Crystal; Space group; System; Method; Remark; Result
ordered Cu6In0.5Ga0.5Sn; P-6m2; -; MACE-MPA-0 (machine-learned potential); -; formation energy -0.01 eV/atom
ordered Mg0.25Hg0.75S0.25Te0.75; Amm2; -; r2SCAN meta-GGA; -; "isotropic shear modulus μ (Hill approximation) 12.93 GPa; Young's modulus (Voigt–Reuss–Hill average) 35.18 GPa; highest phonon frequency at q = 0 for the cell used in the calculation 269.6 cm⁻¹; Poisson's ratio from the Hill-averaged bulk and shear moduli 0.361; v_L (polycrystal) 2.994 km s⁻¹; speed of sound (shear waves, polycrystal) 1.398 km s⁻¹"
InGa3TeSe2S; Pm; -; HSE06+D3(BJ); doubtful: it includes the strain energy of another functional's geometry; energy of mixing ΔE_mix (reference states: In4TeSe2S and Ga4TeSe2S, both in space group Pm) 27.74 meV atom⁻¹
Sr2Pd4Sn3As; P-4m2; neutral antisite Sn on the Pd sublattice (site 1 of 3), 30-atom cell; optPBE-vdW; -; density of states within about 0.4 eV of the Fermi energy 0.483 states/eV per atom
AgCu; R-3m; Cd substituting for Ag (site 3 of 3), 6.67% Cd; DFT (PBEsol); -; density of states within about 0.4 eV of the Fermi energy 0.279 states/eV per atom
BaRhPtIn2; P4/nmm; (100) surface, 9.3 Å film; HSE06 hybrid DFT; -; density of states within about 0.2 eV of the Fermi energy 0.327 states/eV per atom
CsYbS2; R-3m; As-for-S substitution, 1 in 14; HSE06 hybrid DFT; -; "a-axis lattice constant 4.046 angstrom; lattice parameter c 23.96 angstrom; mean dopant–neighbour distance over the 3 closest atoms 2.852 angstrom; lattice volume change on a per-atom basis 1.408 %"
GaBN2; Amm2; -; DFT-LDA; -; calculated VBM–CBM gap 2.50 eV
Ba3AgAu3In2; Cm; -; r2SCAN meta-GGA; -; formation energy -0.64 eV/atom
Mg5Zn4; I4/mmm; -; PET-MAD-S 1.6 (machine-learned potential); without LO-TO splitting; ω_max(Γ) 292 cm⁻¹
RhCo3; Pm-3m; (3 1 1) facet, 6.5 Å film; DFT (PBEsol); -; net magnetic moment μ 1.59 Bohr magnetons per atom
Ba2AuN2; C2/c; (0 1 0) facet, 4.3 Å film; HSE06 hybrid DFT; -; VBM depth below vacuum 1.65 eV
Ga6P5As; P2; neutral antisite As on the P sublattice (site 2 of 3), 24-atom cell, from the pure elements; DFT (PBEsol); doubtful: it relaxed to a cell whose proportions differ from the given one's by over 8%; formation energy E_f 0.25 eV
IrSF; -; Pb-for-Ir substitution in a sheet, 1 in 12; MVS; -; WF 6.02 eV
LiTaCoAl; F-43m; -; r2SCAN meta-GGA; -; "v_L (polycrystal) 5.973 km s⁻¹; speed of sound (shear waves, polycrystal) 3.573 km s⁻¹; Θ_D (elastic) 502.7 K"
CuPN2; I-42d; Re substituting for P, 1 in 10; BEEF-vdW; doubtful; calculated widest band gap in the vicinity of the Fermi level 0.901 eV
Ti6Ta2Mo; P-3; (0001) facet, 5.6 Å film; N12; doubtful: it includes the strain energy of another functional's geometry; surface energy per unit area 2.34 J m⁻²
karrooite (MgTi2O5); Cmcm; Ta-for-Ti substitution, 1 in 12; vdW-DF; doubtful; "net spin magnetic moment per cell 0.001 Bohr magnetons; maximum spin magnetic moment on a single atom 0.002 Bohr magnetons"
NbW3Mo2; Imma; (1 1 0) facet, 4.0 Å film; rev-vdW-DF2; -; WF 4.25 eV
Sc2SiSe; R-3m; -; DFT-LDA; -; "density of states within about 0.2 eV of the Fermi energy 0.261 states/eV per atom; average Fermi velocity 4.830 10⁵ m/s"
Ba2TiSnO6; Pmm2; H substituting for O (site 2 of 5), 4.17% H; HSE06 hybrid DFT; doubtful: the run may have ended in a false, metastable or unconverged electronic or spin state; "calculated widest band gap in the vicinity of the Fermi level 3.365 eV; calculated E_gap (HOMO-LUMO) 0.000 eV; net spin magnetic moment per cell 0.000 Bohr magnetons; maximum spin magnetic moment on a single atom 0.000 Bohr magnetons"
ScRh3B4; P6_3/m; Y-for-Sc substitution, 1 in 4; DFT (PBEsol); -; energy of substitution 0.74 eV
CaScTaIr2; -; (100) thin film, about 9 Å thick, with Rh for the outermost Ir; MS1; -; "density of states within about 0.2 eV of the Fermi energy 0.708 states/eV per atom; spin polarisation near the Fermi level 8.59 %; maximum spin magnetic moment on a single atom 0.348 Bohr magnetons"
Ca3Ga4Al2; C2/m; -; DFT (PBEsol); without LO-TO splitting; ω_max(Γ) 313 cm⁻¹
ordered InP0.375As0.5Sb0.125; R3m; neutral Cu interstitial defect, 48-atom cell, from the pure elements; r²SCAN+rVV10; doubtful: it includes the strain energy of another functional's geometry; formation energy E_f 1.69 eV
CaGa2As2O7; R32; -; HSE06 hybrid DFT; -; volume per atom 15.4 Å^3/atom
pyrite-type RuS2; -; (1 1 0) facet, 7.9 Å film; DFT (PBEsol); -; VBM depth below vacuum 4.85 eV
CuAlSeTe; Cc; -; r2SCAN meta-GGA; -; calculated VBM–CBM gap 1.53 eV
Sr2ZnPAs; Cmc21; (100) surface, 4.2 Å film; optB88-vdW; -; calculated direct band gap 0.248 eV
Ti3CAsN; P-3m1; -; rev-vdW-DF2; -; density of states within about 0.4 eV of the Fermi energy 0.394 states/eV per atom
TiNbCo6; P-6m2; Sn-for-Nb substitution, 1 in 6; DFT (PBEsol); -; energy of substitution 1.54 eV
CsHSe; R3m; (11-20) facet, 14.0 Å film; PET-OMat-S (machine-learned potential); -; surface energy per unit area 0.13 J m⁻²